Calculations on the reaction C2H3O2* + NH3 → AcOH + NH2* at a full inhibitor layer of acetic acid (bound by AcOH + OH* → C2H3O2* + H2O; 0.7 per nm²) on SiOCH model surface of methylated a-SiO$_2$ (2.8 Si-CH$_3$/nm², 1.4 OH/nm²) (1.45 nm² cell) with r2SCAN+rVV10 (remark: one patch of a glass that a learned potential made; the slab may have a lower form) yield a H–O separation at the saddle point for the bond that forms of 1.18 Å, a N–Si separation at the saddle point for the bond that forms of 1.81 Å, a N–H separation at the saddle point for the bond that breaks of 1.32 Å, an O–Si separation at the saddle point for the bond that breaks of 2.10 Å, a lower bound on the imaginary frequency of the transition state of 540 cm^-1 and a zero-point energy of the transition state less that of the separated reactants of 0.02 eV. Calculations on the reaction EtOH → OEt* + H* (by O-H scission; EtOH = ethanol) on amorphous HfO$_2$ with 6.7 OH/nm² (1.19 nm² cell) with r2SCAN+rVV10 (remark: one patch of a glass that a learned potential made) yield a H–O separation at the saddle point for the bond that forms of 1.25 Å, an O–Hf separation at the saddle point for the bond that forms of 2.21 Å, an O–H separation at the saddle point for the bond that breaks of 1.18 Å and a lower bound on the imaginary frequency of the transition state of 650 cm^-1. With r2SCAN+rVV10, we obtain for the reaction NH3 → NH2* + H* (dissociative adsorption) on bare α-Al2O3(0001) (1.37 nm² cell) a R(H-O) in the transition-state geometry, new bond of 1.07 Å, a R(N-Al) in the transition-state geometry, new bond of 1.87 Å, a transition-state interatomic distance of the H–N bond broken in the reaction of 1.68 Å and a lower bound on the imaginary frequency of the transition state of 151 cm^-1.